## La2O3(0001) (hexagonal, hydroxylated, 10.0 OH/nm²), Zn atom (in C2H5Zn; bonded to C, and to 3 O of the surface) of the adsorbed product of the step O-H* + ZnEt2 → O-ZnEt* + C2H6, surface coverage 0.83 nm⁻²
r2SCAN ΔSCF on r2SCAN+rVV10 geometries results
remark: not checked against measurements; one of several forms of this termination; the surface is metastable, as it has a lower form; the product may have lower forms
initial-state part of the Zn 2p3/2 shift (relative to Zn bonded to 2 C in gaseous ZnEt2): -2.71 eV